Calculated properties

detailed balance with unit sticking on r2SCAN+rVV10//rev-vdW-DF2 run on I2* on Si-terminated TaSi2(10-12) (remark: the same calculation in rev-vdW-DF2 missed its lab check on binding energies) finished: desorption rate constant at 200 °C, log10(k/s⁻¹) = 8.1, desorption rate constant at 300 °C, log10(k/s⁻¹) = 9.3, desorption rate constant at 400 °C, log10(k/s⁻¹) = 10.1
detailed balance with unit sticking on rev-vdW-DF2 run on MoOI2 adsorbed on the Si-terminated (10-11) surface of hexagonal MoSi2 (remark: this method missed its lab check on binding energies) finished: desorption rate constant at 200 °C, log10(k/s⁻¹) = -29.9, desorption rate constant at 300 °C, log10(k/s⁻¹) = -21.3, desorption rate constant at 400 °C, log10(k/s⁻¹) = -15.4
detailed balance with unit sticking on RPBE//rev-vdW-DF2 run on CH3OH adsorbed on the Mo (321) facet (remark: the same calculation in rev-vdW-DF2 missed its lab check on binding energies) finished: desorption rate constant at 200 °C, log10(k/s⁻¹) = 12.0, desorption rate constant at 300 °C, log10(k/s⁻¹) = 12.7, desorption rate constant at 400 °C, log10(k/s⁻¹) = 13.2
detailed balance with unit sticking on optB88-vdW//rev-vdW-DF2 run on SiHBr3 adsorbed on the W (110) facet (remark: the same calculation in rev-vdW-DF2 missed its lab check on binding energies; some starts fell apart, so it may be short-lived) finished: desorption rate constant at 200 °C, log10(k/s⁻¹) = 7.3, desorption rate constant at 300 °C, log10(k/s⁻¹) = 8.8, desorption rate constant at 400 °C, log10(k/s⁻¹) = 9.9
detailed balance with unit sticking on r2SCAN+rVV10//rev-vdW-DF2 run on AlCl adsorbed on the Ru (0001) facet (remark: the same calculation in rev-vdW-DF2 missed its lab check on binding energies) finished: desorption rate constant at 200 °C, log10(k/s⁻¹) = -21.7, desorption rate constant at 300 °C, log10(k/s⁻¹) = -15.3, desorption rate constant at 400 °C, log10(k/s⁻¹) = -10.7
detailed balance with unit sticking on r2SCAN+rVV10//rev-vdW-DF2 run on Al(C2H5)Cl2* on Al-terminated RuAl(100) (remark: the same calculation in rev-vdW-DF2 missed its lab check on binding energies) finished: desorption rate constant at 200 °C, log10(k/s⁻¹) = -6.6, desorption rate constant at 300 °C, log10(k/s⁻¹) = -2.3, desorption rate constant at 400 °C, log10(k/s⁻¹) = 0.6
detailed balance with unit sticking on rev-vdW-DF2 run on CFCOH adsorbed on the Rh (211) facet (remark: this method missed its lab check on binding energies) finished: desorption rate constant at 200 °C, log10(k/s⁻¹) = -30.7, desorption rate constant at 300 °C, log10(k/s⁻¹) = -22.1, desorption rate constant at 400 °C, log10(k/s⁻¹) = -16.1
detailed balance with unit sticking on r2SCAN+rVV10//rev-vdW-DF2 run on N2 adsorbed on Si-terminated IrSi(011) (axes b < a < c) (remark: the same calculation in rev-vdW-DF2 missed its lab check on binding energies) finished: desorption rate constant at 200 °C, log10(k/s⁻¹) = 11.8, desorption rate constant at 300 °C, log10(k/s⁻¹) = 12.0, desorption rate constant at 400 °C, log10(k/s⁻¹) = 12.0
detailed balance with unit sticking on rev-vdW-DF2 run on Al(MeCp)(CH3)2 adsorbed on Al/Sc-terminated Al3Sc(111) (remark: this method missed its lab check on binding energies; some starts fell apart, so it may be short-lived) finished: desorption rate constant at 200 °C, log10(k/s⁻¹) = 2.8, desorption rate constant at 300 °C, log10(k/s⁻¹) = 5.6, desorption rate constant at 400 °C, log10(k/s⁻¹) = 7.5
detailed balance with unit sticking on optB88-vdW//rev-vdW-DF2 run on adsorbed Al(Me-amd)(C2H5)2 on CoAl(110) with Al/Co termination, Me-amd: N,N'-dimethylacetamidinate (remark: the same calculation in rev-vdW-DF2 missed its lab check on binding energies) finished: desorption rate constant at 200 °C, log10(k/s⁻¹) = 1.1, desorption rate constant at 300 °C, log10(k/s⁻¹) = 4.6, desorption rate constant at 400 °C, log10(k/s⁻¹) = 7.1
detailed balance with unit sticking on RPBE//rev-vdW-DF2 run on Al/Ir-terminated IrAl(110) with adsorbed HCHO (remark: the same calculation in rev-vdW-DF2 missed its lab check on binding energies) finished: desorption rate constant at 200 °C, log10(k/s⁻¹) = 12.3, desorption rate constant at 300 °C, log10(k/s⁻¹) = 13.2, desorption rate constant at 400 °C, log10(k/s⁻¹) = 13.8
detailed balance with unit sticking on optB88-vdW//rev-vdW-DF2 run on HI adsorbed on Ni(111) (remark: the same calculation in rev-vdW-DF2 missed its lab check on binding energies; some starts fell apart, so it may be short-lived) finished: desorption rate constant at 200 °C, log10(k/s⁻¹) = 8.9, desorption rate constant at 300 °C, log10(k/s⁻¹) = 9.8, desorption rate constant at 400 °C, log10(k/s⁻¹) = 10.5